Computed values

Within rev-vdW-DF2, Al(N(CH3)2)3 adsorbed on Al/Ni-terminated NiAl(110) precovered with 4.3 N(CH3)2 per nm² (1.64 nm² cell) (remark: the search may have missed a lower arrangement of the layer) is found to have a Al-N bond length within the adsorbate of 1.79 Å and a C-N bond length within the adsorbate of 1.45 Å.